DFT results

compound & case & method & remark & result \\
\hline
dissociation of adsorbed CH2CHCC into adsorbed CHCHCC and H on the Al/Co-terminated CoAl(110) surface & - & RPBE//rev-vdW-DF2 & not checked against measurements & surface reaction energy ΔE, each adsorbate in its own cell -0.38 eV \\
reaction Ir(MeCp)* → Ir* + (MeCp)* on Ir(111) & - & optB88-vdW//rev-vdW-DF2 & this method puts whole depositions too far uphill & surface reaction energy ΔE, each adsorbate in its own cell 0.75 eV \\
reaction H2O* + O* → 2 OH* on Al-terminated γ-TiAl(110) & - & optB88-vdW//rev-vdW-DF2 & not checked against measurements & surface reaction energy ΔE, each adsorbate in its own cell 0.08 eV \\
reaction RhCp(CO)2* → RhCp(CO)* + CO* on Si-terminated MnP-type RhSi(011) (axes b < a < c) & - & optB88-vdW//rev-vdW-DF2 & this method puts whole depositions too far uphill & surface reaction energy ΔE, each adsorbate in its own cell -0.59 eV \\
4H-SiC(000-1) with single-bilayer steps and hydrogen passivation everywhere but the reaction site & reaction SiHCl(g) → SiHCl* (addition to dangling bonds; the Si atom bridges the two sites) at an atom of a step's edge and the lower terrace's nearest (bare Si and bare C), 2.62 nm² supercell & rev-vdW-DF2//r²SCAN+rVV10 & not checked against measurements & overall reaction energy, from the separated reactants to the product -4.70 eV \\
the reaction CFO* → CF* + O* on Cu(111) & - & rev-vdW-DF2 & not checked against measurements & surface reaction energy ΔE, each adsorbate in its own cell 1.31 eV \\
densified SiO2 glass & reaction Si-O + H2O → Si-OH + H-O of one molecule with one Si-O bond, at a typical Si–O–Si linkage of 131°, breaking bond 1.63 Å, target Si bonded to 4 O, leaving O to 2 Si & r²SCAN+rVV10 & this method missed its lab check on reaction energies; the glass is a bond-switching model; the attacked bond doesn't fully break & ΔrE relative to the infinitely separated molecule and glass, negative if exoergic 0.69 eV \\
amorphous Ta2O5 with 4.7 OH/nm² & reaction O-[C4H12NSi]* + Hf(NMe2)4 → O-Hf(NMe2)3* + [C4H12NSi]NMe2 (Hf(NMe2)4 = tetrakis(dimethylamido)hafnium) at a full inhibitor layer of bis(dimethylamino)dimethylsilane (bound by SiMe2(NMe2)2 + H* → SiC4H12N* + C2H7N; 3.1 per nm²), less one molecule per cell,, surface cell area 1.27 nm² & HSE06-D3(BJ)//r²SCAN+rVV10 & not checked against measurements; one patch of a glass that a learned potential made; other bonds change too; the slab has a lower form & ΔEr for forming the adsorbed products from the non-interacting reactants 0.32 eV; energy of the separated products relative to the separated reactants -0.49 eV \\
reaction Mo(PhEt)* → Mo(cyclo[C(CHCH3)CHCHCHCHCH])* + H* on Mo(110) & PhEt: ethylbenzene & r²SCAN+rVV10//rev-vdW-DF2 & this method puts whole depositions too far uphill & surface reaction energy ΔE, each adsorbate in its own cell -0.67 eV \\
non-crystalline MgAl2O4 & reaction Mg-O + H2O → Mg-OH + H-O of one molecule with one Mg-O bond, attack at Mg in 5-fold O coordination, breaking a typical 2.2 Å bond to O, which has 2 Al and 2 Mg nearest neighbors and bond angles of 90°, 95° and 106° with that bond & PBE0-D3(BJ) on r²SCAN+rVV10 geometries & the same calculation in r2SCAN+rVV10 missed its lab check on reaction energies; a learned potential made the glass; other bonds change too; the search is unsure in glasses with a metal & ΔrE relative to the infinitely separated molecule and glass, negative if exoergic 0.27 eV \\
clean Ru(0001) & reaction HfCp2Cl2 → Hf(C5H5)2Cl* + Cl* (HfCp2Cl2 = dichlorobis(cyclopentadienyl)hafnium) at a full inhibitor layer of bis(dimethylamino)dimethylsilane (bound by SiMe2(NMe2)2 → SiC6H17N2* + ½ H2; 1.9 per nm²), less one molecule per cell,, surface cell area 1.57 nm² & r²SCAN+rVV10 & not checked against measurements & ΔEr for forming the adsorbed products from the non-interacting reactants -1.16 eV \\
amorphous InGaZnO4 with 6.9 OH/nm² & reaction O-H* + O-Zr(NEtMe)3* → (O)2Zr(NEtMe)2* + HNEtMe (later ligand exchange; following O-H* + Zr(NEtMe)4 → O-Zr(NEtMe)3* + HNEtMe; the grafted Zr is bonded to one O and one OH of the surface), 1.16 nm² supercell & rev-vdW-DF2//r²SCAN+rVV10 & not checked against measurements; may be largely strain; one patch of a glass that a learned potential made; other bonds change too & E_rxn to fully separated products -0.21 eV; ΔE(ads. products), pre-desorption reaction energy -1.10 eV; product desorption energy 0.88 eV \\
Si3H8* ⟶ SiH3SiHSiH3* + H* at the Ni-terminated (100) facet of δ-phase Ni2Si (lattice constants b < a < c) & - & rev-vdW-DF2 & not checked against measurements; an adsorbate has partly split; a bond is so stretched that an adsorbate may be little more than its pieces & surface reaction energy ΔE, each adsorbate in its own cell -0.78 eV \\
reaction Al(CH3CH(CH2)CH3)2(Me-amd)* → Al(CH3CH(CH2)CH3)2* + Me-amd* on Al-terminated RuAl(100) & Me-amd: N,N'-dimethylacetamidinate & optB88-vdW//rev-vdW-DF2 & this method puts whole depositions too far uphill & surface reaction energy ΔE, each adsorbate in its own cell -0.09 eV \\
reaction Ni(CH2CHCH2)(Cp)* + O* → Ni(cyclo[CCHCHCHCH])(CH2CHCH2)* + OH* on Ni(111) & - & RPBE//rev-vdW-DF2 & this method puts whole depositions too far uphill & surface reaction energy ΔE, each adsorbate in its own cell -1.00 eV \\
reaction ScCp2* + AlH3Cl* → ScHCp2* + AlH2Cl* on Al/Sc-terminated Al3Sc(111) & - & r²SCAN+rVV10//rev-vdW-DF2 & this method puts whole depositions too far uphill & surface reaction energy ΔE, each adsorbate in its own cell -0.51 eV \\
SiClOC(CH3)(CHC(CH3)(O))* → acac* + SiCl* on the Ru/Si-terminated (110) surface of CsCl-type RuSi & acac: acetylacetonate & optB88-vdW//rev-vdW-DF2 & not checked against measurements & surface reaction energy ΔE, each adsorbate in its own cell 0.60 eV \\
SiI2(a) → SiI(a) + I(a) on the Si-terminated (112) face of the tetragonal polymorph of MoSi2 & - & r²SCAN+rVV10//rev-vdW-DF2 & not checked against measurements; a pose with a barely broken bond is lower; the surface itself rearranges & surface reaction energy ΔE, each adsorbate in its own cell -0.41 eV \\
hydroxylated m-ZrO2 (-111) surface, bridging OH density 4.5 nm⁻² & etch step *Zr + *OH + HCl(g) + H2O(g) → *Zr-Cl + H2O(g) + H2O(g) (HCl turning OH into H2O, with H2O as the proton's relay), 1.33 nm² supercell & HSE06-D3(BJ)//r²SCAN+rVV10 & not checked against measurements & net reaction energy including product desorption, relative to the separated reactants -0.53 eV; reaction energy ΔE = E(separated products) − E(separated reactants), best site found -0.79 eV; ΔE from separated reactants to adsorbed products, prior to desorption -2.76 eV \\
amorphous Al2O3 with 7.2 OH/nm² & reaction O-H* + MoO2Cl2 → O-MoO2Cl* + HCl at a full inhibitor layer of hexanethiol (bound by HexSH + OH* → C6H13S* + H2O; 4.5 per nm²), less one molecule per cell,, surface cell area 1.11 nm² & optB88-vdW//r²SCAN+rVV10 & not checked against measurements; one patch of a glass that a learned potential made; the separated products may be too high; the slab has a lower form & energy of the separated products relative to the separated reactants 0.34 eV \\
the reaction MoBr4* + Si* → MoBr3* + SiBr* on Si-terminated Mo3Si(110) & - & RPBE//rev-vdW-DF2 & this method puts whole depositions too far uphill & surface reaction energy ΔE, each adsorbate in its own cell -0.51 eV \\
CHCHCHCHCH* fragmentation step giving CHCHCH* + C2H2* on a RhAl(110) slab with an Al/Rh mixed termination & - & r²SCAN+rVV10//rev-vdW-DF2 & not checked against measurements & surface reaction energy ΔE, each adsorbate in its own cell -0.12 eV \\
reaction cyclo[CCHCHCHCHCH]* → CHCHCHCHCHC* on Si-terminated C49-TiSi2(021) (axes a < c < b) & - & rev-vdW-DF2 & not checked against measurements & surface reaction energy ΔE, each adsorbate in its own cell 0.36 eV \\
OH- and NH-terminated β-Si3N4(0001) (6.0 OH/nm², 6.0 NH/nm²) & reaction O-H* + HfCp2Cl2 → O-Hf(C5H5)2Cl* + HCl (HfCp2Cl2 = dichlorobis(cyclopentadienyl)hafnium), surface cell area 1.50 nm² & ωB97M-V//r²SCAN+rVV10 & not checked against measurements; the slab has a lower form & ΔEr for forming the adsorbed products from the non-interacting reactants -0.36 eV; energy of the separated products relative to the separated reactants -0.04 eV; overall energy change from isolated reactants to isolated products (with annealing of the surface) -0.49 eV; by-product desorption energy 0.32 eV \\
surface decomposition of AlCl3F* to AlCl3* + F* on the Al termination of Al3Ti(110) & - & rev-vdW-DF2 & this method puts whole depositions too far uphill & surface reaction energy ΔE, each adsorbate in its own cell -0.02 eV \\
clean W(110) & reaction [C2H6N]* + AlMe2(OiPr) → Me* + [C2H6N]AlMe(OiPr) (AlMe2(OiPr) = isopropoxodimethylaluminium) at a full inhibitor layer of bis(dimethylamino)dimethylsilane (bound by SiMe2(NMe2)2 → SiC4H12N* + C2H6N*; 1.3 per nm²), surface cell area 1.48 nm² & r²SCAN+rVV10 & not checked against measurements; the separated products may be too high & energy of the separated products relative to the separated reactants 0.69 eV \\
the reaction AlF* → Al* + F* on Al/Ni-terminated NiAl(110) & - & r²SCAN+rVV10//rev-vdW-DF2 & this method puts whole depositions too far uphill & surface reaction energy ΔE, each adsorbate in its own cell 1.54 eV \\
NH3(a) + I(a) → NH2(a) + HI(a) on NiSi2(111) (Si-terminated) & - & optB88-vdW//rev-vdW-DF2 & not checked against measurements & surface reaction energy ΔE, each adsorbate in its own cell 1.06 eV \\
MoONCl_ads + H_ads → MoON_ads + HCl_ads on Mo2N(001) (β phase, Mo/N-terminated) & - & optB88-vdW//rev-vdW-DF2 & this method puts whole depositions too far uphill & surface reaction energy ΔE, each adsorbate in its own cell 2.30 eV \\
SiCl2SiCl3 dissociation into SiCl3 and SiCl2 on the Si-terminated (011) surface of IrSi (lattice axes b < a < c) & - & r²SCAN+rVV10//rev-vdW-DF2 & not checked against measurements & surface reaction energy ΔE, each adsorbate in its own cell -1.53 eV \\
H-terminated Al0.25Ga0.75N(0001) & reaction H* + H* → H2(g) (recombinative desorption) at two neighbouring top atoms (Ga-H and Ga-H), three-quarters of the surface atoms H-terminated, A = 1.04 nm² per cell & r²SCAN+rVV10 & not checked against measurements; one random arrangement of the alloy & E_rxn to fully separated products 2.40 eV; ΔE(ads. products), pre-desorption reaction energy 2.14 eV; product desorption energy 0.26 eV \\
clean silicon (001) surface with a 2×1 reconstruction & reaction SiH2(g) → SiH2* (addition to dangling bonds; the Si atom bridges the two sites) at neighbouring atoms of two dimers in one row (bare Ge and bare Ge), 2.36 nm² supercell & rev-vdW-DF2//r²SCAN+rVV10 & not checked against measurements; a state with two lone dangling bonds may have a lower, spin-polarized form; a structure isn't fully relaxed & overall reaction energy, from the separated reactants to the product -2.63 eV \\